Zn5S2Te3 (I-4m2), (100) surface, 6.2 Å film by GGA-PBEsol (remark: doubtful: the cells may differ in a second way, such as a distortion that only some of them made, so their differences needn't come from the stated change) → surface energy 0.39 J/m2
SrAgSi (P63/mmc, #194), neutral silver vacancy (V_Ag), 24-atom supercell by r²SCAN → mean outward shift of the defect site's first shell of neighbours 0.155 Å, largest shift of a host atom 0.155 Å
Ge3O4 (Pbam) by HSE → formation energy -1.28 eV/atom
Ti3W4 (R-3m, #166) by GGA-PBEsol → volume 15.7 Å³/atom
Nb4B2SnGe (P-6m2, #187), neutral oxygen in an interstitial position (O_i), 32-atom supercell, elemental reference states by HSE (remark: doubtful: it includes the strain energy of another functional's geometry) → formation energy -1.24 eV
Cd4AlGa3As4S4 (R3m, #160) by TASK → calculated band gap 1.91 eV
MnFe5Co2(010) (Cmm2, #35), slab thickness = 5.9 Å by r²SCAN (remark: doubtful: the cell isn't fully relaxed) → work function 4.82 eV
AgSeF5 (Cc, #9), neutral selenium-on-silver antisite (Se_Ag), 28-atom supercell by TASK (remark: doubtful) → calculated widest gap near the Fermi level 1.819 eV